Computed values

[PET-OMAD-S (machine-learned potential)] GeSn2C3 (C2/m): enthalpy of formation = 0.9 eV atom⁻¹
[PBEsol] indium scandium aluminum nitride (In3ScAl2N6) (P31m): enthalpy of formation = -0.7 eV atom⁻¹
[MACE-MPA-0+D3(BJ) (machine-learned potential)] rubidium gallium hydride (RbGaH4) (I-4m2): enthalpy of formation = -0.3 eV atom⁻¹
[LDA] rhodium manganese sulfide (RhMnS4) (P2_1/c): enthalpy of formation = -0.9 eV atom⁻¹
[PBE] Ta4Ge3C (P-43m) (remark: doubtful: it includes the strain energy of another functional's geometry): enthalpy of formation = 0.7 eV atom⁻¹
[MACE-MPA-0 (machine-learned potential)] gold silver antimonide (AuAg2Sb) (P-6m2): enthalpy of formation = 0.1 eV atom⁻¹
[PBE] lanthanum zirconium oxide (La4Zr3O12) (R-3): enthalpy of formation = -3.4 eV atom⁻¹
[LDA] W3TiSe5Te3 (P3m1) (remark: doubtful: it includes the strain energy of another functional's geometry): enthalpy of formation = -0.5 eV atom⁻¹
[PET-OMat-S (machine-learned potential)] SnPbGe3SiN8 (Pm): enthalpy of formation = 0.1 eV atom⁻¹
[LDA] intermetallic VCo2Pb (Fm-3m) (remark: doubtful: it includes the strain energy of another functional's geometry): enthalpy of formation = 0.3 eV atom⁻¹
[PBEsol] intermetallic TlGaBi2 (P4/mmm): enthalpy of formation = 0.1 eV atom⁻¹
[PBE+U] cesium silver vanadium fluoride (CsAgVF6) (Imma): enthalpy of formation = -2.7 eV atom⁻¹
[LDA] Al3PAs2 (Imm2): enthalpy of formation = -0.5 eV atom⁻¹
[revPBE] gallium aluminum nitride (Ga2AlN3) (Cm) (remark: doubtful: it includes the strain energy of another functional's geometry): enthalpy of formation = -0.8 eV atom⁻¹
[PBE] potassium rubidium tin iodide (KRbSn2I6) (P4/mmm): enthalpy of formation = -1.0 eV atom⁻¹
[PBE+D3] In4PAs2Sb (Pmm2) (remark: doubtful: it includes the strain energy of another functional's geometry): enthalpy of formation = -0.2 eV atom⁻¹
[MACE-MPA-0+D3(BJ) (machine-learned potential)] hexagonal Gd2O3 (P-3m1): enthalpy of formation = -3.7 eV atom⁻¹; vs measured: Gd2O3 (Ia-3): formation enthalpy -434 kcal/mol (298 K)
[PW91] BaSiCO (P3m1): enthalpy of formation = -0.9 eV atom⁻¹
[PBEsol] Ge2SiN4 (R3m): enthalpy of formation = -0.4 eV atom⁻¹
[PBE] H2ZrMoO6 (R-3): enthalpy of formation = -1.8 eV atom⁻¹
[PBE+U] NaEu4B3N6 (Im-3m): enthalpy of formation = -1.2 eV atom⁻¹
[PBEsol] ScAlSi2O7 (C2): enthalpy of formation = -3.1 eV atom⁻¹
[PET-OMat-S (machine-learned potential)] intermetallic AuNiSn2 (R3): enthalpy of formation = -0.2 eV atom⁻¹
[PBE] In4AsSb3 (P-4m2): enthalpy of formation = -0.1 eV atom⁻¹
[rev-vdW-DF2] SnGeSe2 (Pmn21): enthalpy of formation = -0.4 eV atom⁻¹
[PBEsol] ScInN2 (R-3m) (remark: doubtful: it includes the strain energy of another functional's geometry): enthalpy of formation = -0.9 eV atom⁻¹
[PBE+U] lithium rhodium nickel oxide (LiRh3Ni2O8) (Cm): enthalpy of formation = -1.3 eV atom⁻¹
[PBEsol] calcium strontium niobium oxide (CaSrNb2O6) (P4/mmm): enthalpy of formation = -2.9 eV atom⁻¹
[PBEsol] Ge2Si (Pmn21) (remark: doubtful: it includes the strain energy of another functional's geometry): enthalpy of formation = 0.0 eV atom⁻¹
[PET-OMAD-S+D3(BJ) (machine-learned potential)] In2TeSe (R3m): enthalpy of formation = -0.3 eV atom⁻¹
[r2SCAN] InScO3 (R3c): enthalpy of formation = -2.8 eV atom⁻¹
[r2SCAN+rVV10] ZrSSe (P3m1) (remark: doubtful: it includes the strain energy of another functional's geometry): enthalpy of formation = -1.7 eV atom⁻¹